With r2SCAN-D4//ωB97X-D3(BJ), we obtain for the gas-phase dissociative ionization e⁻ + InMe(nPr) → In(nPr) + CH3⁺ + 2 e⁻ (remark: not checked against measurements) a thermochemical threshold at 0 K of 11.30 eV. With r2SCAN+rVV10//rev-vdW-DF2, we obtain for a CuAl2(112) slab (space group I4/mcm, no. 140) (outer planes as cut: Al2Cu2/Al/Al/Al2Cu2 at depths of 0.0/0.7/1.4/2.1 Å, axes: 6.0 × 6.0 × 4.9 Å) (remark: not checked against measurements) a work function Φ of 4.64 eV. Calculations on a slab model of the orthorhombic Pca21 HfO2 (010) surface (free-standing, 6 cation layers) (polar axis c, with 2 × (O replaced by 2 F) on each face per 26 Å² cell) with HSE06 on r2SCAN+rVV10 geometries (remark: this method missed its lab check; the k-mesh can miss a band edge) yield an ionisation potential from the bulk valence band maximum averaged over the two faces of 8.46 eV. With PBE0-D3(BJ), we obtain for gaseous Ti(C5Me5)H3 a magnitude of the dipole moment of 2.82 D, an E(HOMO) of -6.82 eV, a computed HOMO–LUMO gap of 5.21 eV, a zero-point vibrational energy (ZPVE) of 632.8 kJ/mol, an entropy at 298 K and standard pressure of 473 J/(mol K) and a harmonic frequency of the strongest IR band of 1661 cm-1. With RPBE//r2SCAN+rVV10, we obtain for the etch step Cl2(g) → 2 Cl (each on 3 Rh) (Cl2 breaking its Cl-Cl bond) on bare Rh(111) (0.99 nm² cell) (remark: not checked against measurements; its electronic state is in doubt; r2SCAN+rVV10's magnetism here may be an artefact) an energy change from the separated reactants to the product of -3.20 eV. With transition-state theory on r2SCAN+rVV10, we obtain for the etch step (*O)3Ge(OH) + HCl(g) → (*O)3GeCl + H2O(g) (HCl replacing OH; Ge in place of the reacting Si atom) on SiO2(101) surface in the α-cristobalite phase with a silanol number of 4.9 OH/nm² (single silanols) (1.63 nm² cell) (remark: this method missed its lab check on barriers) a base-10 logarithm of the reaction rate in s⁻¹ per unoccupied site, starting from the gaseous reactant at 1 Torr and 25 °C of -0.9, a base-10 logarithm of the reaction rate in s⁻¹ per unoccupied site, starting from the gaseous reactant at 1 Torr and 250 °C of 0.4, a base-10 logarithm of the reaction rate in s⁻¹ per unoccupied site, starting from the gaseous reactant at 1 Torr and 600 °C of 1.1, a log10(k/s⁻¹) for barrier crossing from the adsorbed state at 25 °C of 3.0, a log10(k/s⁻¹) for barrier crossing from the adsorbed state at 250 °C of 6.9 and a log10(k/s⁻¹) for barrier crossing from the adsorbed state at 600 °C of 8.9. With r2SCAN+rVV10, we obtain for EtOH adsorbed on hydroxylated wurtzite ZnO(10-10), with 3.0 terminal OH, 3.0 bridging OH and 3.0 H2O per nm² (coverage 0.75 per nm², intact) a deformation energy of the substrate of 0.43 eV, an adsorbate contribution to the deformation energy of 0.06 eV, a ΔE_int of the deformed adsorbate and slab of -1.31 eV and a nonlocal vdW term of the adsorption energy of -0.25 eV. With RPBE-D3//r2SCAN+rVV10, we obtain for EtSH adsorbed on hydroxylated bixbyite In2O3(111), with 3.4 bridging OH per nm² (coverage 0.56 per nm², reacted: split into C2H5S (on In) and H (on O), 1 S-H bond opened) (remark: not checked against measurements; other products may be lower) a reactive adsorption energy from the gas (negative if exothermic) of -1.09 eV. Calculations on the complex formed by C at an interstitial site and an As substitutional in Si (charge -1, Cs symmetry, local vibrational mode: the highest of 2) with DFT (r2SCAN) yield a mode kinetic energy fraction on the defect C of 0.83, a fraction of the mode's kinetic energy on a Si atom 1.81 Å from the defect's C atom of 0.09, a fraction of the mode's kinetic energy on a Si atom 1.82 Å from the defect's C atom of 0.07 and an angle of the mode eigenvector to a ⟨110⟩ axis at the defect's carbon atom of 8 °. With HISS, we obtain for V_O + H near the interface of a-SiO2 on a-InGaZnO4 (3.3 Å into the amorphous InGaZnO4 from interface 1) (remark: one site in one model; shallow levels aren't counted; the passivant doesn't stay bonded at the defect; includes a wider rearrangement of the stack; its depth differs with its charge) a lowest-formation-energy charge state with the Fermi level at the valence band edge of amorphous InGaZnO4 of 3 e and a stable charge state with the Fermi level at the conduction band minimum of a-InGaZnO4 of 1 e. Calculations on the gas-phase reaction SnH3(iBu) → SnH2 + isobutane with PBE0-D3(BJ) yield a magnitude of the imaginary frequency at the transition state of 1099 cm-1, a breaking Sn-H bond length in the transition state of 1.701 angstrom, a breaking Sn-C bond length in the transition state of 2.498 angstrom and a length of the incipient C-H bond at the first-order saddle point of 1.829 angstrom. Calculations on a Zn atom (bonded to 4 O; 2.39 Å from the defect) at interstitial H (charge +1; as a hydroxyl; nearest metals Zn at 2.4 Å, In at 2.6 Å, Ga at 2.6 Å, In at 2.8 Å and In at 3.1 Å) in amorphous 5:1:3 indium-gallium-zinc oxide with LAK on r2SCAN geometries (remark: such values missed their lab check; a learned potential made the glass; the sign means little, as η is near 1) yield a ⁶⁷Zn quadrupolar coupling constant C_Q of 25.6 MHz.